Simulation summary

An Al vacancy in sapphire (aluminum oxide) (charge -2, spin 1/2, about C1 symmetry, nucleus: Al with 6 O at 1.86 to 1.94 Å, 1.89 Å from the atom with the most spin) was studied in HSE06 (remark: the isotropic part lacks core polarization), where its ²⁷Al principal hyperfine constant Aii (smallest in magnitude) equals -17.3 MHz, its intermediate-magnitude principal value of the ²⁷Al hyperfine tensor equals -20.5 MHz and its principal ²⁷Al hyperfine coupling of largest magnitude equals -20.8 MHz.